- HfSiO<sub>4</sub> glass, reaction Hf-O + H2O → Hf-OH + H-O of one molecule with one Hf-O bond, in the transition state of attack at Hf bonded to 5 O, leaving O bonded to 3 Hf at 97° and 108° to the reacting bond, a single 2.1 Å bond selected for low TS energy: r2SCAN+rVV10 (remark: a learned potential made the glass; the attacked bond doesn't fully break) Bader charge of the attacked Hf 2.64 e, Bader charge of the leaving O -1.30 e, Bader charge of the molecule's O -1.31 e, Bader charge of the transferred H 0.66 e
- Hf<sub>2</sub>Si<sub>2</sub>O<sub>5</sub>N<sub>2</sub> glass, reaction Hf-O + H2O → Hf-OH + H-O of one molecule with one Hf-O bond, at one 2.11 Å bond picked as typical, with the attacked Hf bonded to 4 O and 2 N, and the leaving O to 1 Si and 2 Hf at angles of 97° and 100° to the bond, in the product: r2SCAN+rVV10 (remark: a learned potential made the glass; other bonds change too; the attacked bond doesn't fully break) Bader charge of the attacked Hf 2.54 e, Bader charge of the leaving O -1.47 e, Bader charge of the molecule's O -1.33 e, Bader charge of the transferred H 0.68 e
- HfAl<sub>2</sub>O<sub>5</sub> glass, reaction Hf-O + H2O → Hf-OH + H-O of one molecule with one Hf-O bond, at one 2.07 Å bond picked for a low transition state, with the attacked Hf bonded to 7 O, and the leaving O to 2 Al and 1 Hf at angles of 103° and 104° to the bond, with the molecule beside it, before it reacts: r2SCAN+rVV10 (remark: a learned potential made the glass; other bonds change too) Bader charge of the attacked Hf 2.59 e, Bader charge of the leaving O -1.38 e, Bader charge of the molecule's O -1.33 e, Bader charge of the transferred H 0.67 e
- HfO<sub>2</sub> glass, reaction Hf-O + NH3 → Hf-NH2 + H-O of one molecule with one Hf-O bond, at the saddle point of the reaction at a single typical 2.04 Å bond, target Hf 6-fold coordinated by O, leaving O 3-fold by Hf at 103° and 140° to the bond: r2SCAN+rVV10 (remark: a learned potential made the glass; other bonds change too; the attacked bond doesn't fully break) Bader charge of the attacked Hf 2.58 e, Bader charge of the leaving O -1.33 e, Bader charge of the molecule's N -1.55 e, Bader charge of the transferred H 0.52 e